DFT results

1. reconstructed hydroxylated hexagonal La2O3(0001) with OH groups after adsorption of 5.0 HF/nm², reaction HF(g) → HF(surface, split or whole), in-plane supercell area: 1.20 nm2: rev-vdW-DF2//r²SCAN+rVV10 (remark: not checked against measurements; a rebuilt layer, which a real surface needn't reach) mean reaction energy (from zero up to this coverage) -1.91 eV, mean reaction energy (from 3.3 per nm² up to this coverage) -1.93 eV